Calculated properties

Within r2SCAN+rVV10, the (001) Cd14Te16Ti surface (P-42m) (remark: may be polar) is found to have a surface energy per unit area of 0.75 J/m2.